DFT results

We ran r2SCAN+rVV10 on an adatom of Ti on free-standing monolayer MoS2 (2H) under 4% biaxial tension (remark: not checked against measurements) and found that its E_f^0 referenced to hcp titanium is 1.44 eV. When substitutional defect Sb_Se in an unsupported 2H-WSe2 sheet one monolayer thick is calculated with DFT-HSE06 (remark: not checked against measurements), the formation enthalpy of the neutral defect relative to solid Sb and solid Se is 2.42 eV.